DFT results

[r²SCAN+rVV10] vacuum-separated ZrO2 (001) slab containing 3 cation planes and constructed from the non-centrosymmetric orthorhombic structure (space group Pca2_1), polar c axis, F⁻ adsorption on the positive face and F-for-O substitution on the negative face, 1 of each per 27 Å² surface cell (remark: not checked against measurements): polar displacement at the film center normalized to the bulk value (along the bulk polar direction) = 115 %, magnitude of the lateral cation–anion polar displacement at the film's mid-thickness = 0.039 Å, polar displacement Δz (cation minus anion) in the central layers of the slab, toward the positive surface = 0.332 Å